Simulation summary

PBEsol predicts that IrCuGe2 (010) [Pnnm, no. 58] (film thickness 13.1 Å) has a density of states within about 0.2 eV of the Fermi level of 0.476 states/eV per atom.

r2SCAN predicts that alpha-LiBi (110) (film thickness 9.4 Å) has a density of states within about 0.2 eV of the Fermi level of 0.489 states/eV per atom.

PBE+D3(BJ) predicts that AgAl3 (100) [C2/m, no. 12] (film thickness 14.3 Å) (remark: doubtful: the k-mesh, or the interpolation on it, may be too coarse) has a density of states within about 0.2 eV of the Fermi level of 0.406 states/eV per atom.

r2SCAN predicts that the (100) surface of ZrTiSi2 [Pmn21] (5.5 Å film) has a density of states within about 0.2 eV of the Fermi level of 0.461 states/eV per atom.

LDA gives ScBSe3 [I-4m2, no. 119] a density of states within about 0.2 eV of the Fermi level of 0.314 states/eV per atom, a shear modulus (Hill average) of 44.75 GPa, a Young's modulus (Hill average) of 115.2 GPa, an elastic constant C11 of 155.3 GPa, an elastic constant C12 of 95.32 GPa and an elastic constant C13 of 36.04 GPa.

LDA gives Mg3Cd (111) [Pm-3m, no. 221] (film thickness 5.0 Å) (remark: doubtful) a density of states within about 0.2 eV of the Fermi level of 0.405 states/eV per atom.

optB88-vdW gives ScCd3 (0001) [P63/mmc, no. 194] (film thickness 4.9 Å) (remark: doubtful) a density of states within about 0.2 eV of the Fermi level of 1.215 states/eV per atom.

LDA predicts that Hf2Al3 (100) [Fdd2, no. 43] (film thickness 4.7 Å) has a density of states within about 0.2 eV of the Fermi level of 0.821 states/eV per atom.

r2SCAN gives CrTiHfN3 (010) [Imm2, no. 44] (film thickness 6.5 Å) a density of states within about 0.2 eV of the Fermi level of 0.267 states/eV per atom, a spin polarisation near the Fermi level of -28.79 % and a largest spin moment on one atom of 3.358 μB.

PBE gives AgCdSb (110) [F-43m, no. 216] (film thickness 4.6 Å) a density of states within about 0.2 eV of the Fermi level of 0.197 states/eV per atom.

PBEsol predicts that the (110) surface of VPtSi [F-43m] (10.2 Å film) (remark: doubtful) has a density of states within about 0.2 eV of the Fermi level of 0.785 states/eV per atom, a spin polarisation near the Fermi level of 6.41 % and a largest spin moment on one atom of 1.554 μB.

LDA predicts that the (11-20) surface of CrSi [P63/mmc] (4.2 Å film) (remark: doubtful) has a density of states within about 0.2 eV of the Fermi level of 0.485 states/eV per atom and a spin polarisation near the Fermi level of 8.81 %.

vdW-DF-cx gives a two-dimensional (2D) nanosheet of W2SeTe3 [Pm, no. 6] (thickness of 3 layers) a density of states within about 0.2 eV of the Fermi level of 0.202 states/eV per atom.

vdW-DF-C09 gives SrAgCoAs2 (100) [P4/nmm, no. 129] (film thickness 6.5 Å) a density of states within about 0.2 eV of the Fermi level of 0.592 states/eV per atom.

r2SCAN gives CoNiSi2 [Pmc21, no. 26] a density of states within about 0.2 eV of the Fermi level of 0.316 states/eV per atom.

PBE gives marcasite-type nickel diantimonide (100) (film thickness 5.2 Å) a density of states within about 0.2 eV of the Fermi level of 0.750 states/eV per atom.

PBE predicts that a (001) film of NiCu4 (about 11 Å thick ({311} on the underlying cubic axes)) has a density of states within about 0.2 eV of the Fermi level of 0.499 states/eV per atom.

PBEsol gives the (110) surface of Mg2PtAg [P4/mmm] (8.8 Å film) (remark: doubtful) a density of states within about 0.2 eV of the Fermi level of 0.305 states/eV per atom.

PBEsol gives molybdenum phosphide (10-10) [P63/mmc, no. 194] (film thickness 8.3 Å) a density of states within about 0.2 eV of the Fermi level of 0.666 states/eV per atom.

PBEsol gives NbZrCN [P4/mmm, no. 123] a density of states within about 0.2 eV of the Fermi level of 0.358 states/eV per atom and a mean Fermi velocity of 7.902 10⁵ m/s.

PBEsol gives RuNi (11-20) [R-3m, no. 166] (film thickness 9.1 Å) a density of states within about 0.2 eV of the Fermi level of 1.760 states/eV per atom.

PBE predicts that BiPd [P63/mmc, no. 194] has a density of states within about 0.2 eV of the Fermi level of 0.472 states/eV per atom and a mean Fermi velocity of 8.653 10⁵ m/s.

PBE gives MnP-type nickel germanide (001) (film thickness 11.5 Å) a density of states within about 0.2 eV of the Fermi level of 0.458 states/eV per atom.

optB88-vdW gives the (001) surface of marcasite FeTe2 [Pnnm] (3.8 Å film) a density of states within about 0.2 eV of the Fermi level of 1.092 states/eV per atom, a spin polarisation near the Fermi level of -36.07 % and a largest spin moment on one atom of 1.697 μB.

LDA gives TiGa3 (111) [Pm-3m, no. 221] (film thickness 9.1 Å) a density of states within about 0.2 eV of the Fermi level of 0.375 states/eV per atom.

PBEsol gives NiCu3 (11-20) [R-3m, no. 166] (film thickness 5.0 Å) a density of states within about 0.2 eV of the Fermi level of 0.741 states/eV per atom, a spin polarisation near the Fermi level of -37.86 % and a largest spin moment on one atom of 0.426 μB.

PBE predicts that Li2Au5 [C2/m] has a density of states within about 0.2 eV of the Fermi level of 0.283 states/eV per atom.

PBE gives the (10-10) surface of Mn3Ir [P63/mmc] (8.9 Å film) (remark: doubtful) a density of states within about 0.2 eV of the Fermi level of 1.017 states/eV per atom.

rev-vdW-DF2 gives SnGe (10-10) [P-3m1, no. 164] (7.4 Å film with H-terminated surfaces) a density of states within about 0.2 eV of the Fermi level of 0.057 states/eV per atom.

LDA predicts that LiPd2Cu (110) [Fm-3m, no. 225] (film thickness 6.4 Å) (remark: doubtful) has a density of states within about 0.2 eV of the Fermi level of 0.559 states/eV per atom.

r²SCAN+SOC predicts that MoNbAs2 (10-10) [P-3m1, no. 164] (film thickness 8.6 Å) has a density of states within about 0.2 eV of the Fermi level of 0.712 states/eV per atom.

As measured, CoPd (phase not stated) has an ordered moment of 2 μB (for Co, neutron diffraction). r2SCAN predicts that CoPd [Pmmm] has a density of states within about 0.2 eV of the Fermi level of 0.794 states/eV per atom, a spin polarisation near the Fermi level of -64.57 % and a largest spin moment on one atom of 2.121 μB.